Task: estimate the PBE0@PBE result for KO$_3$Ta in No. 221 (under biaxial strain of +1.6% in the (001) plane, other dimensions fixed).
Answer: computed band gap 4.48 eV
Experimentally, unstrained KO3Ta (perovskite, Pm-3m) has a band gap of 3.6 eV.

Task: estimate the DFT-PBE result for ordered Sn$_{0.5}$Si$_{0.5}$C in No. 156 (+1.2% isotropic strain within the (0001) plane).
Answer: strain normal to the (0001) plane -0.335 %

Q: What does DFT-PBEsol give for Fe in No. 225 (remark: doubtful)?
A: The largest spin moment on one atom is 0.446 μB.
In experiments on Fe (γ, Fm-3m), the ordered moment is 0.7 μB (for Fe, neutron diffraction).

Q: What does DFT-r2SCAN give for Co$_2$FeNi in No. 187?
A: The density of states within about 0.2 eV of the Fermi level is 0.780 states/eV per atom, the mean Fermi velocity is 3.388 10⁵ m/s, the spin polarisation near the Fermi level is -67.18 % and the largest spin moment on one atom is 2.702 μB.

Task: estimate the RPBE result for cubic SrSnO3 in Pm-3m (remark: doubtful: it includes the strain energy of another functional's geometry).
Answer: formation energy -2.01 eV per atom

Q: What does GFN1-xTB (tight binding) give for In4SbP3 in P-43m?
A: The bulk modulus is 62 GPa.

Q: What does SevenNet-l3i5 (machine-learned potential) give for O$_6$Pb$_2$SnTi in No. 123?
A: The volume is 13.3 Å³ per atom.

Q: What does DFT-PBEsol give for ordered Sr$_{0.5}$Ba$_{0.5}$TiO$_3$ in No. 123?
A: The computed band gap is 1.83 eV.
Experiment gives Sr0.5Ba0.5TiO3 (alloy, Pm-3m) an optical gap of 3.96 eV (film).

Q: What does DFT-PBEsol give for AlLaO$_3$ in No. 74?
A: The mean electronic relative permittivity is 4.756 and the long-wavelength refractive index (mean over directions) is 2.181.
Experiment gives AlLaO3 (phase not stated) an electronic permittivity of 4 and a refractive index of 4.98 (at 299792 nm, at 1 THz).

Q: What does DFT-r2SCAN give for wurtzite GaSb?
A: The elastic Debye temperature is 263.8 K.
As measured, GaSb (cubic, F-43m) has a Debye temperature of 269 K (300 K).

Task: estimate the DFT-r2SCAN result for O$_{14}$SnTi$_3$Y$_4$ in No. 166 ([1$\bar{1}$00], [11$\bar{2}$0] shear strain component = +4.5%) (remark: doubtful).
Answer: hole mass (harmonic mean over directions) 0.828 m_e

Task: estimate the PBE+D3(BJ) result for ordered Ga$_{0.5}$Al$_{0.5}$As$_{0.5}$Sb$_{0.5}$ in No. 160.
Answer: shear modulus (Hill average) 32.81 GPa, Young's modulus (Hill average) 82.65 GPa, elastic constant C11 104.8 GPa, elastic constant C12 34.76 GPa, elastic constant C13 28.88 GPa and elastic constant C33 121.0 GPa

Q: What does PET-OMat-S (machine-learned potential) give for BrCl$_2$Rb$_3$ in No. 164?
A: The bulk modulus is 15 GPa.

Q: What does PET-MAD-S 1.6 (machine-learned potential) give for a nanosheet of O$_4$PbSn$_3$ (uniaxial ΔL/L$_0$ = +1.6% along the in-plane direction orthogonal to a shortest lattice vector)?
A: The energy relative to the unstrained cell is 2.243 meV/atom and the uniaxial stress, positive in tension is 1.240 N/m.

Task: estimate the DFT (LDA) result for CoPt2Si6 in Immm.
Answer: density of states within about 0.2 eV of the Fermi level 0.181 states/eV per atom

Q: What does DFT-PBE give for ordered Hf$_{0.25}$Ti$_{0.75}$O$_2$ in No. 115?
A: The formation energy is -3.05 eV per atom.